Computed values

1. Y3Rh4In (P4/mmm): DFT (r2SCAN) formation energy -0.82 eV/atom